Computed values

DFT (r2SCAN) predicts that an O atom (bonded to 2 Ga and 1 Zn; 3.50 Å from the defect) at interstitial H (charge -1; as a hydroxyl; nearest metals Zn at 2.3 Å, Ga at 2.4 Å, Zn at 2.6 Å, Ga at 2.7 Å and Zn at 2.7 Å) in amorphous InGaZnO4 (a-InGaZnO4) (remark: such values missed their lab check; a learned potential made the glass; the structure isn't a minimum in HSE06; it may ionize in a larger cell; metals trap two of the electrons, and in HSE06 such forms are almost never as stable as charge +1; includes a lasting rearrangement of the glass) has an oxygen-17 quadrupolar coupling C_Q of 4.90 MHz and an electric field gradient asymmetry parameter of 0.67.